Computed values

MoO3SW, two-dimensional crystal by revPBE (remark: doubtful) → CBM depth below vacuum 3.96 eV
ordered Ga0.5Al0.5N (#156), (11-20) face, 7.9 Å film by vdW-DF → CBM depth below vacuum 3.45 eV
3R-S2W (#160), two-dimensional crystal, 2 layers by DFT-LDA (remark: doubtful) → CBM depth below vacuum 4.13 eV
In2GaAs3 (Imm2), (100) surface, 4.2 Å film by AM05 → CBM depth below vacuum 3.32 eV